Computed values

Formula; Space group; Case; Functional; Result
V2Se8I; I422, #97; +1.5% uniaxial strain along [110], other dimensions held; PET-MAD-S 1.6 (machine-learned potential); "energy relative to the unstrained cell 0.516 meV/atom; uniaxial stress, positive in tension 0.403 GPa"
Co8Nb2TaTi; R3m, #160; -1.5% biaxial strain in the (0001) plane; DFT (r2SCAN); "lattice constant a 4.629 Å; lattice constant c 23.28 Å; density 10.22 g/cm³; mean distance to the nearest neighbour 2.436 Å; shortest distance from Nb to its first shell of neighbours 2.683 Å; longest distance from Nb to its first shell of neighbours 2.917 Å"